m-ZrO2, defect pair of chlorine replacing oxygen and magnesium replacing zirconium, charge -2, spin 1/2, on the O site with 3 Zr at a mean 2.09 Å, about C1 symmetry, nucleus: Zr with 7 O at 2.04 to 2.30 Å, 5.63 Å from the atom with the most spin by HSE (remark: hardly checked against measurements for such a metal; the orbital term is left out, and may be large; the isotropic part lacks core polarization) → ⁹¹Zr dipolar hyperfine term T (A∥ = a_iso + 2T) 0.38 MHz